gaseous NH2, name: amino radical / binary-encounter-Bethe (BEB) theory on G0W0 levels//ωB97X-D3(BJ) (remark: not checked against measurements) / total electron ionization cross section at 200 eV 2.17 Å² / total electron ionization cross section at 500 eV 1.30 Å² / total electron ionization cross section at 1000 eV 0.796 Å²
gaseous CF3O, name: trifluoromethoxy radical / binary-encounter-Bethe (BEB) theory on G0W0 levels//ωB97X-D3(BJ) (remark: not checked against measurements) / total electron ionization cross section at 200 eV 5.79 Å² / total electron ionization cross section at 500 eV 3.89 Å² / total electron ionization cross section at 1000 eV 2.50 Å²